Simulation summary

With r2SCAN+rVV10 with HSE06 band edges, we obtain for a Se-site vacancy (V_Se) in ordered Sb2Se2.625S0.375 (space group P-1) (2i position, fractional coordinates 0.39, 0.7, 0.71) (remark: further charges may be stable) a full width at half maximum of the emission band at room temperature for electron capture at charge +1 of 0.39 eV.
Calculations on a F substitutional on O (F_O) in Nb2P4O15 (space group P2_1) (position 2a, x/a = 0.16, y/b = 0.21, z/c = 0.32) with HSE06 (remark: further charges may be stable) yield an E(0/+) - E_VBM of 3.65 eV and a donor ionization energy (0/+) of 1.69 eV.
Calculations on the (111) surface of Li23Sr6 (space group Fm-3m) (ending in 3 Li over Li) with r2SCAN yield an electron work function of 2.9 eV.
Calculations on a Sr-site vacancy (V_Sr) in SrCa8As6 (space group R-3) (in the growth environment that most promotes this defect) with r2SCAN+rVV10 with HSE06 band edges yield a defect formation energy with EF halfway between the VBM and CBM of 0.59 eV.
With r2SCAN, we obtain for the (100) surface of SrAu4Al8Si (space group P4mm) (ending in Au2Al4Si over SrAu2Al4) an electron work function of 4.6 eV.
With r2SCAN, we obtain for PdAuBi2(10-10) (space group P-3m1) (Bi termination above PdAu) a direction-averaged surface stress (tensile positive) of 0.6 N/m.
Calculations on BiSb7Te12(0 0 1) (space group C2/m) (8 Te termination above BiSb7, from the bulk band edges) with r2SCAN+rVV10 yield an IP of 4.7 eV.
With r2SCAN, we obtain for Be on a lattice site (Be_C) in carbon (space group Fd-3m) an E(0/+) - E_VBM of -0.14 eV, an acceptor ionization energy (−/0) of 0.73 eV and an E(2−/−) - E_VBM of 1.82 eV.
Calculations on double perovskite SFRO(0 0 1) (space group I4/m) (Sr2O2 termination above FeReO4) with r2SCAN yield an electron work function of 2.1 eV.
With r2SCAN, we obtain for aluminum sulfide(10-11) (space group R-3c) (S termination above Al, S and Al) a perpendicular relaxation of the outermost sulfur atoms away from the slab's central plane of 0.23 angstrom.
With HSE06, we obtain for a statistically disordered mixed crystal of BaSrZnWO6 (space group Fm-3m) (remark: The cell didn't keep the structure that is given, since the atoms of one kind of site moved 0.11 Å together, so its values are those of a distorted form) a bandgap to the zone-center conduction band edge of 4.79 eV.
With HSE06, we obtain for Al on Si's site next to a vacancy of Si in 3C-SiC (space group F-43m) (remark: Al_Si–v_Si(-1) can rearrange into a lower defect; Al_Si–v_Si can rearrange into a lower defect; v_Si can rearrange into a lower defect) a binding energy of the complex ((Al_Si-V_Si)^{-} formed from Al_Si^{-} + V_Si^{0}, energy cost of separating the pair) of -0.10 eV.
Calculations on the (101) surface of SrPdF4 (space group I4/mcm) (ending in F over Pd, from the bulk band edges) with HSE06 yield an IP of 7.6 eV.
With r2SCAN, we obtain for a neutral Ni-site vacancy (V_Ni) in ScNi2Si2 (space group I4/mmm) (at the Ni-rich extreme) an energy of formation with atoms fixed at their unrelaxed positions of 1.77 eV and a total magnetic moment change ΔM of 0.0 μB.
Calculations on the (110) surface of AlIrO4 (space group Cmmm) (ending in half a plane of Al over O) with r2SCAN yield a perpendicular relaxation of the outermost aluminum atoms away from the slab's central plane of -1.07 angstrom.
With r2SCAN, we obtain for YMn8Fe4(1 0 0) (space group Cm) (Mn termination above Mn and 4 Fe and, on the other side, YMn4 termination above Mn) a γ_avg of 1.90 J m⁻² and a mean surface stress (fxx + fyy)/2 (tension positive) of -0.1 N/m.